First-principles data

Within r²SCAN+rVV10, TiTaNbAl9 (Cm) (remark: doubtful: it includes the strain energy of another functional's geometry) is found to have a mixing energy relative to TiNb2Al9 and TiTa2Al9 in the C2/m structure of -0.285 meV atom⁻¹.